DFT results

[r2SCAN+rVV10] AbA-BcB-CbC-BcB-stacked 4-layer WS2, sites lettered from the bottom, anions in capitals (remark: not checked against measurements): VBM at Γ relative to the vacuum level above = -5.362 eV, projected weight of the highest-energy valence band state on layer 1 from the bottom = 9 %, projected weight of the highest-energy valence band state on layer 2 from the bottom = 40 %, projected weight of the highest-energy valence band state on layer 3 from the bottom = 40 %, projected weight of the highest-energy valence band state on layer 4 from the bottom = 11 %, E_CBM at wave vector 0.53 × ΓK w.r.t. the vacuum above the top surface = -4.073 eV